Y6PdCu5 (space group Cmmm), (010) surface, 7.3 Å film | r²SCAN | calculated electronic band gap: 0.00 eV
TiNiCo6 (space group Fm-3m, #225) | PBEsol | calculated electronic band gap: 0.00 eV
VFe2Pd6 (space group Fmmm), (010) surface, 11.2 Å film | PBEsol (remark: doubtful) | calculated electronic band gap: 0.00 eV
cadmium(II) oxide (CdO), slab model of the (10-10) surface, ≈13 Å thick, O → Te substitution at the outermost O sites | TASK | calculated electronic band gap: 0.00 eV
Sr2IrGa2 (space group C2/m, #12) | HISS | calculated electronic band gap: 0.00 eV
HfAuIn(110) surface (space group I4/mmm, #139), 9.5 Å thick layer | r²SCAN+SOC | calculated electronic band gap: 0.00 eV
NiAuSn8Sb10 (space group Cmmm, #65) | vdW-DF2 | calculated electronic band gap: 0.00 eV
Ca4AgAu3Pb8 (space group I-42m, #121) | PBEsol | calculated electronic band gap: 0.00 eV
Ga6P2As3Sb(010) surface (space group Cm, #8), 12.0 Å thick layer | HSE06 | calculated electronic band gap: 1.68 eV
GaAl3As3Sb(11-20) surface (space group P3m1, #156), 10.2 Å thick layer | TPSS | calculated electronic band gap: 1.17 eV
AgCuNiSn(010) surface (space group P21/m, #11), 4.3 Å thick layer | vdW-DF2 | calculated electronic band gap: 0.00 eV
Mn3Rh, (111) film, about 8 Å thick, with Fe for the outermost Mn | HSEsol | calculated electronic band gap: 0.00 eV
WNi3Zn2(110) surface (space group P4/mmm, #123), 11.3 Å thick layer | HSE06 | calculated electronic band gap: 0.00 eV
Hf3Pt2NiAl3(10-10) surface (space group P-62m, #189), 12.2 Å thick layer | PBEsol | calculated electronic band gap: 0.00 eV
Ru2IrO6, (0001) film, about 8 Å thick ({111} on the underlying cubic axes), with S for the outermost O | LDA | calculated electronic band gap: 0.00 eV
Ru2CuO6 (space group P42/mnm), (100) surface, 4.5 Å film | HSE06 | calculated electronic band gap: 0.00 eV
SbSeO (space group C2), sheet, 3 layers | HSE06+D3(BJ) | calculated electronic band gap: 1.99 eV
SrCa2Zn8Ga (space group R-3m, #166) | HSE06 | calculated electronic band gap: 0.00 eV
RuCo6(10-11) surface (space group R-3, #148), 12.4 Å thick layer | r²SCAN+rVV10 | calculated electronic band gap: 0.00 eV
Hf2PtNiSi2(11-20) surface (space group R3m, #160), 4.2 Å thick layer | HSE06 | calculated electronic band gap: 0.47 eV
Na4SnSe4(001) surface (space group P-421c, #114), 10.9 Å thick layer | HSE06 | calculated electronic band gap: 2.62 eV; vs measured: bulk Na4SnSe4 (tetragonal): band gap = 2.17 eV (single crystal)
Y4Fe4InGa (space group C2/m, #12) | HSEsol | calculated electronic band gap: 0.00 eV
NbCo2Cu (space group Fm-3m), (110) surface, 8.2 Å film | PBEsol | calculated electronic band gap: 0.00 eV
Pd2InGa(110) surface (space group P4/mmm, #123), 4.3 Å thick layer | r²SCAN | calculated electronic band gap: 0.00 eV